Simulation summary

AsBiTe$_3$ in P2$_1$/m by PBEsol -> formation energy -0.07 eV per atom
CuNiSb$_2$Sr$_2$ in P-6m2 by AM05 -> formation energy -0.64 eV per atom
C$_2$TaTi in Pmmn by r²SCAN -> formation energy -0.95 eV per atom
BeSe$_4$Zn$_3$ in R3m by AM05 (remark: doubtful: it includes the strain energy of another functional's geometry) -> formation energy -0.66 eV per atom
Ag$_3$Rb$_3$Sb$_2$ in R-3m by WC (remark: doubtful: it includes the strain energy of another functional's geometry) -> formation energy -0.30 eV per atom
MnNi$_2$Pt$_2$ in C2/m by r²SCAN (remark: not the ground state) -> formation energy -0.29 eV per atom
Al$_2$BaPt in R-3m by RPA@r2SCAN -> formation energy -0.74 eV per atom
Ti2Ir in I4/mmm by HSE06 -> formation energy -0.85 eV per atom
Sb$_4$SnTl$_2$Zn in I-42m by r2SCAN+SOC -> formation energy -0.01 eV per atom
AuS$_2$Y in R-3m by PBEsol -> formation energy -1.29 eV per atom
YAgSi in P63mc by PET-OMAD-S (machine-learned potential) -> formation energy -0.63 eV per atom
Ba$_2$Cu$_3$Ga in Pmm2 by MACE-MPA-0 (machine-learned potential) -> formation energy -0.11 eV per atom
Cl$_5$GaH$_2$ in P1 by PBEsol+D3(BJ) -> formation energy -0.91 eV per atom
HfPt$_2$S$_5$Se in P3m1 by TM (remark: doubtful: it includes the strain energy of another functional's geometry) -> formation energy -0.77 eV per atom
GaLaNPt in P4/nmm by PBEsol -> formation energy -1.04 eV per atom
PdRh2 in Immm by MACE-MPA-0 (machine-learned potential) -> formation energy 0.08 eV per atom